Calculated properties

## Ga<sub>3</sub>Zr (100) (I4/mmm, #139), film thickness 3.9 Å
DFT-PBE results
mean distance to the nearest neighbour: 2.693 Å
distance between the film's outermost nuclei: 2.060 Å
shortest distance between two atoms: 2.653 Å